Simulation summary

## Hf4CuGeN2 (No. 187)
r²SCAN results
ΔE_f: -1.1 eV per atom

## LiAgGa2S4 (I-42m)
PET-MAD-S 1.6 (machine-learned potential) results
ΔE_f: -0.9 eV per atom

## In3GaBi4 (No. 115)
PBEsol results
ΔE_f: 0.1 eV per atom

## Ta2TiW5 (Pmm2)
r2SCAN+SOC results
ΔE_f: 0.1 eV per atom

## Cs5AgI4 (I4/mmm)
r2SCAN-L results
ΔE_f: -1.4 eV per atom

## La2Ni2AlSi (No. 99)
PET-OMat-S (machine-learned potential) results
ΔE_f: -0.6 eV per atom

## CdZn4STe4 (No. 44)
PBEsol results
ΔE_f: -0.5 eV per atom

## Ti2GaAl3 (No. 65)
LDA results
ΔE_f: -0.5 eV per atom

## KHCl2 (No. 166)
LDA results
ΔE_f: -1.4 eV per atom

## tetragonal AgGaS2
PBEsol+SOC results
ΔE_f: -0.5 eV per atom
measured: formation enthalpy -302.8 kJ/mol (298 K, EMF)

## Bi3SbS4O4 (No. 38)
MACE-MPA-0 (machine-learned potential) results
ΔE_f: -0.9 eV per atom

## ZrSSe (No. 156)
HSE06+D3(BJ) results
remark: doubtful: it includes the strain energy of another functional's geometry
ΔE_f: -1.7 eV per atom

## Cd4MgTe5 (No. 166)
PBEsol results
ΔE_f: -0.4 eV per atom

## Ti3VC2N2 (No. 166)
r²SCAN results
ΔE_f: -1.3 eV per atom

## BaSrPdMg (No. 160)
HSE06 results
ΔE_f: -0.4 eV per atom

## La2Au3Ag (No. 25)
PBEsol results
ΔE_f: -0.7 eV per atom

## InGa5Sb3As3 (No. 156)
PET-MAD-S 1.6 (machine-learned potential) results
ΔE_f: -0.3 eV per atom

## Mo2Ru3 (No. 139)
r2SCAN+SOC results
remark: doubtful: it includes the strain energy of another functional's geometry
ΔE_f: 0.2 eV per atom

## CsRbLi2SnSe4 (P2)
r²SCAN results
ΔE_f: -1.2 eV per atom

## Ga3AlP3Sb (No. 160)
HSE06 results
remark: doubtful: it includes the strain energy of another functional's geometry
ΔE_f: -0.4 eV per atom

## LiNbRhTl (F-43m)
PBEsol results
ΔE_f: -0.2 eV per atom

## BaMgGe (Pnma)
GAM results
remark: doubtful: it relaxed to a cell whose proportions differ from the given one's by over 8%
ΔE_f: -0.1 eV per atom

## Al2Ga2PAs2Sb (No. 1)
r²SCAN results
ΔE_f: -0.5 eV per atom

## Tl2CuSbS4 (No. 121)
LDA results
ΔE_f: -0.2 eV per atom

## MnFe2Sn (No. 225)
r²SCAN results
remark: not the ground state; doubtful
ΔE_f: 0.2 eV per atom

## InSb3STe5 (Cm)
PBEsol+D3(BJ) results
remark: doubtful: it includes the strain energy of another functional's geometry
ΔE_f: -0.1 eV per atom

## Ca2Pt3Au (R-3m)
AM05 results
ΔE_f: -0.8 eV per atom

## KCdIrH6 (No. 216)
HSE06 results
ΔE_f: -0.2 eV per atom

## LaFe2C2 (No. 139)
MS1 results
ΔE_f: -0.1 eV per atom

## HfZr2VN4 (No. 47)
PBEsol results
ΔE_f: -1.7 eV per atom

## BaLaTi2O6 (No. 123)
PBEsol results
ΔE_f: -3.3 eV per atom

## LuAgSSe (No. 166)
PBEsol results
ΔE_f: -1.2 eV per atom